formula; space group; case; method; remark; result
orthorhombic La4NbZrO10; No. 38; -; GGA-PBEsol; -; atomic volume 17.0 Å³ per atom
Nb5MnRh4; P4/mmm; -; r2SCAN+rVV10; -; atomic volume 15.3 Å³ per atom
trigonal Ca2In6Cd; No. 164; -; r²SCAN; -; calculated electronic band gap 0.00 eV
tetragonal Mg4ZnGa; No. 123; +3% uniaxial strain along [100], other dimensions held; GGA-PBEsol; -; "mean density of states in a window of roughly ±0.2 eV centred on EF 0.400 states/eV per atom; σ (uniaxial, tension positive) 1.878 GPa"
cubic NaCaAs; No. 216; -; DFT-LDA; doubtful; harmonic average of the effective mass of holes over crystal directions 2.942 m₀
orthorhombic Ti3Si; No. 63; -; GGA-PBEsol; -; mean density of states in a window of roughly ±0.2 eV centred on EF 0.747 states/eV per atom
trigonal VPt3Se4Te4; No. 156; no spin; DFT-LDA; -; mean density of states in a window of roughly ±0.4 eV centred on EF 0.532 states/eV per atom
tetragonal Cd3HgS3Se; No. 123; -; GGA-PBEsol; -; mean density of states in a window of roughly ±0.2 eV centred on EF 0.165 states/eV per atom
tetragonal SrMg2InGe; No. 107; -; PET-MAD-S 1.6 (machine-learned potential); -; bulk elastic modulus 41 GPa
Ge6SSe4Te; P3m1; -; GGA-PBEsol; doubtful: the gap is so narrow that the bands may be inverted; CBM effective mass 0.14 m₀
trigonal H2Mn2O3; No. 164; on the lattice of H2Zn2O3; rev-vdW-DF2; -; "C44 3.58 GPa; largest local spin magnetic moment μ_spin 4.358 Bohr magnetons"
NiPtPdCu; F-43m; -; TASK; -; magnetization M 0.37 μ_B/atom
triclinic C6H12S2; No. 2; -; HSE06+D3; -; "calculated density 1.205 g/cm³; average nearest-neighbor distance ⟨dNN⟩ 1.170 Å; unit-cell parameter a 4.569 Å; cell length b 9.529 Å; unit-cell parameter c 10.31 Å; average distance from the S site to the atoms in its nearest-neighbour shell 1.711 Å"
cubic TiVCo4; No. 216; -; GGA-PBEsol; -; atomic volume 11.4 Å³ per atom
tetragonal NbRu5NiAl5; No. 119; -; r2SCAN+rVV10; -; atomic volume 13.4 Å³ per atom
tetragonal Fe6IrPdAl8; No. 139; -; TPSS; -; "mean density of states in a window of roughly ±0.4 eV centred on EF 0.785 states/eV per atom; spin polarization ratio near the Fermi energy -52.20 %; largest local spin magnetic moment μ_spin 0.844 Bohr magnetons"
orthorhombic Sr2B2O5; No. 71; -; GGA-PBEsol; -; formation energy -2.81 eV per atom
trigonal Zn2Hg2SSe3; No. 156; -; DFT-LDA; -; formation energy -0.44 eV per atom
LaMg5; F-43m; -; PET-OMAD-S (machine-learned potential); -; formation energy 0.00 eV per atom
tetragonal TiMo2Al2; No. 127; -; r2SCAN+SOC; -; mean density of states in a window of roughly ±0.2 eV centred on EF 0.315 states/eV per atom
cubic La2FeTiSe6; No. 225; -; r²SCAN; -; "mean density of states in a window of roughly ±0.2 eV centred on EF 0.455 states/eV per atom; spin polarization ratio near the Fermi energy -58.46 %"
CoPdNi4; C2/m; +3% uniaxial strain along [100], other dimensions held; EAM (force field); -; "strain energy 6.667 meV atom⁻¹; σ (uniaxial, tension positive) 5.828 GPa"
tetragonal PrIrSi; No. 129; -; GGA-PBEsol; -; magnetization M 0.75 μ_B/atom
cubic ScOs2; No. 227; -; vdW-DF-cx; -; mean density of states in a window of roughly ±0.2 eV centred on EF 0.984 states/eV per atom